1. WCrCN in I-4m2, pressurized to 4 GPa: PBE total magnetic moment per atom 0.51 μ_B/atom
2. La2NiSnO6 in P21/c, spins ferromagnetic: vdW-DF-C09 total magnetic moment per atom 0.20 μ_B/atom
3. Fe2AlO4 spinel in Fd-3m: MS2 total magnetic moment per atom 1.29 μ_B/atom
4. TiVO4 in I-4m2, +2% (110) biaxial strain: PBE total magnetic moment per atom 0.17 μ_B/atom
5. Fe2Co3Ni2 in I4mm, [110] axis strained uniaxially by +3.6%: PBE total magnetic moment per atom 1.61 μ_B/atom
6. hcp Co in P6_3/mmc: LDA total magnetic moment per atom 1.55 μ_B/atom; vs measured: saturation moment per atom 1.7 μB (bulk)
7. SmMn2Si2 in I4/mmm, -3% biaxial strain in the (001) plane: r2SCAN total magnetic moment per atom 1.98 μ_B/atom
8. Cr6MoO12 in R-3: PBE+U total magnetic moment per atom 0.95 μ_B/atom
9. Cs2Mn3SnF12 in R-3m: r2SCAN total magnetic moment per atom 0.28 μ_B/atom
10. Sr2FeO2Br2 in I4/mmm: PBE+D3(BJ) total magnetic moment per atom 0.51 μ_B/atom
11. Zn2NiO3 in P-3m1, keeping the Mn2NiO3 lattice: LDA total magnetic moment per atom 0.00 μ_B/atom
12. V6GaSi in Pm-3: PBE total magnetic moment per atom 0.17 μ_B/atom